The (557) face of Co (cobalt metal) [Fm$\bar{3}$m] (stepped surface with (111) terraces, unreconstructed) was studied in LDA on rescaled PBEsol geometries (remark: not checked against measurements), where its surface energy equals 2.96 J/m2. Experiment gives Co (Fm-3m) a mean surface energy of 1.95 J/m² (solid-vapour, near melting point).
Within TASK, an interstitial H atom close to the interface of amorphous Al$_2$O$_3$ with single-layer MoS$_2$ (0.4 Å into the monolayer MoS2 from interface 2, bonded to 1 S at charge +1, bonded to 1 S at charge -1) (remark: one site in one model; shallow levels aren't counted) is found to have an equilibrium charge state at E$_F$ = E$_{VBM}$ of monolayer MoS$_2$ of 1 e and an equilibrium charge state (E$_F$ at the 1L-MoS$_2$ CBM) of -1 e.